DFT results

ωB97X-D3(BJ) gives the precursor complex in the gas-phase ligand metathesis of Ta(CH3)3Cl2 with SiCl(CH3)3 giving Ta(CH3)2Cl3 and Si(CH3)4 (singlet) a Si-C distance (bond that the reaction forms) of 4.41 Å and a Si-C Mayer bond order (bond that the reaction forms) of 0.00.

B3LYP-D4/C-PCM predicts that the second transition state in the aqueous cleavage of the Si-C bond of SiF3-CH2SiH3 (a cluster model of SiC or SiCO) by water (helped by ethylenediamine) (3 further explicit waters, etchant at 1 mol/L, associative path; at this point: Si-O forms and H transfer) has a Si-C distance (bond to the leaving group) of 1.934 Å, a magnitude of the imaginary frequency of 219 cm-1, a Si-O distance (forming bond) of 2.000 Å and an angle between the forming bond and the bond to the leaving group of 88 degrees.

B3LYP-D4/C-PCM predicts that the second transition state in the aqueous cleavage of the Si-C bond of SiF3-C6H5 (a cluster model of a low-k film, as made or after a plasma) by water (3 further explicit waters, in pure water, associative path; at this point: Si-C breaks and 3 H transfers) has a Si-C distance (bond to the leaving group) of 1.965 Å and a magnitude of the imaginary frequency of 893 cm-1.